Within r2SCAN meta-GGA, HfZr3P4 (P-3m1) (P-3m1 order with 20% unlike pairs) is found to have a V/N of 18.5 Å³/atom.
Within HSE06 hybrid DFT, Cl6 Cs1 Ir1 Ni1 (P312, No. 149) (remark: doubtful: it includes the strain energy of another functional's geometry) is found to have a formation energy per atom of -1.20 eV per atom.
Within r2SCAN meta-GGA, Br1 Cl5 Cs2 Ge1 (I4mm, No. 107) ([001] axis strained uniaxially by -1.5%) (remark: doubtful) is found to have a hole effective mass mh* harmonically averaged over directions of 1.521 mₑ.
SnPb2Se3 (P-3m1) was studied in MACE-MPA-0 (machine-learned potential), where its V/N equals 29.4 Å³/atom.
Within GGA-PBEsol, As1 Ba2 H1 (P4/nmm, No. 129) is found to have a V/N of 27.5 Å³/atom.
ZrNb3Si2 (Fmm2) was studied in MACE-MPA-0 (machine-learned potential), where its lowest ω_opt(Γ) (< 0 if imaginary) equals 113.0 cm^-1.
Co2 Si3 Ti1 Zr2 (Cmc2₁, No. 36) ((001)-plane biaxial strain: +1%) was studied in BEEF-vdW, where its calculated energy gap equals 0.00 eV.
andalusite (Al₂SiO₅) (under an applied pressure of 16 GPa) was studied in HSE06 hybrid DFT, where its calculated energy gap equals 7.22 eV. In experiments on Al2SiO5 (andalusite, Pnnm) at ambient pressure, the band gap is 9.2 eV (300 K, normal-incidence specular reflectance).